Calculated properties

YPdGe2 [Cmcm], (001) surface, 4.3 Å film by hybrid DFT (HSE06) -> density of states within about 0.2 eV of the Fermi energy 0.558 states/eV per atom